Computed values

Formula & Case & Functional & Remark & Result \\
\hline
CH$_3$CO(a) → CH$_3$C(a) + O(a) on the Mo(111) facet & - & harmonic transition-state theory on r2SCAN+rVV10//rev-vdW-DF2 & the same calculation in rev-vdW-DF2 missed its lab check on barriers & log10(k$_1$/s⁻¹), forward step, T = 200 °C 9.4; log10(k$_1$/s⁻¹), forward step, T = 300 °C 10.1; log10(k$_1$/s⁻¹), forward step, T = 400 °C 10.6; common logarithm of the rate constant of the back reaction in s⁻¹ per site, at 300 °C and unit coverages -2.4 \\
surface reaction Zn(C2H5)(ads) + RuCl4(ads) → Zn(C2H5)Cl(ads) + RuCl3(ads) on Ru(0001) & - & harmonic transition-state theory on r2SCAN+rVV10//rev-vdW-DF2 & the same calculation in rev-vdW-DF2 missed its lab check on barriers; DFT didn't follow the whole path; a reactant or product has no intact minimum & log10 k$_{fwd}$ (s⁻¹ per site, unit coverages) at 200 °C -19.6; log10 k$_{fwd}$ (s⁻¹ per site, unit coverages) at 300 °C -13.9; log10 k$_{fwd}$ (s⁻¹ per site, unit coverages) at 400 °C -9.8 \\
surface reaction CH$_2$CHC(O)CHCHCHC(ads) + O(ads) → CH$_2$CHC(O)CHCCHC(ads) + OH(ads) on Rh(111) & - & harmonic transition-state theory on rev-vdW-DF2 & this method missed its lab check on barriers & log10 k$_{fwd}$ (s⁻¹ per site, unit coverages) at 200 °C -1.9; log10 k$_{fwd}$ (s⁻¹ per site, unit coverages) at 300 °C 0.8; log10 k$_{fwd}$ (s⁻¹ per site, unit coverages) at 400 °C 2.7; common logarithm of the rate constant of the back reaction in s⁻¹ per site, at 300 °C and unit coverages 3.1 \\
reaction Zn(hfac)* → Zn* + hfac* on Ir(111) & hfac: hexafluoroacetylacetonate & harmonic transition-state theory on optB88-vdW//rev-vdW-DF2 & the same calculation in rev-vdW-DF2 missed its lab check on barriers & log10(k$_1$/s⁻¹), forward step, T = 200 °C 6.8; log10(k$_1$/s⁻¹), forward step, T = 300 °C 7.7; log10(k$_1$/s⁻¹), forward step, T = 400 °C 8.4; common logarithm of the rate constant of the back reaction in s⁻¹ per site, at 300 °C and unit coverages 11.5 \\